Computed values

[RPBE//r2SCAN+rVV10] H-terminated Si(110) except at the reaction site, reaction SiH3Cl(g) → SiH3* + Cl* (dissociative adsorption) at two bonded surface atoms (bare Si and bare Si), 1.25 nm² slab cell (remark: not checked against measurements): E_ads before reaction (negative = bound) = 0.21 eV, ΔE_rxn from the separated reactants to the product = -1.52 eV
[ωB97M-V//r2SCAN+rVV10 with a CCSD(T) cluster correction] amorphous SiO2 with 4.1 OH per nm², etch step (*O)3Si(OH) + FNO(g) → (*O)3SiF + OH(NO)(g) (FNO replacing OH), at a site where one Si atom starts bonded to O at 1.59, O at 1.61, O at 1.64, O at 1.65 Å, 1.45 nm² cell (remark: not checked against measurements; one patch of a glass that a learned potential made; one site of one small amorphous model; the surface is metastable, as it has a lower form): E_ads before reaction (negative = bound) = -0.46 eV, ΔE (separated reactants → separated products) = -0.61 eV, reaction energy before product desorption, relative to the separated reactants = -0.78 eV, E_des(product) = 0.17 eV
[HSE06-D3(BJ)//r2SCAN+rVV10 with a CCSD(T) cluster correction] 2×1-reconstructed silicon (001) surface passivated with hydrogen, reaction GeH3SiH3(g) + H* → SiH3* + GeH4(g) (exchange with a surface group; the two bonds swap partners) at a surface Ge atom next to Ge, periodic cell with a 2.36 nm² cross section (remark: not checked against measurements): adsorption energy E_ads of the reactant (negative = exothermic) = -0.48 eV, reaction energy with reactants and products at infinite separation = -0.38 eV, ΔE (separated reactants → adsorbed products, before desorption) = -0.60 eV, ΔE_des (gaseous product) = 0.22 eV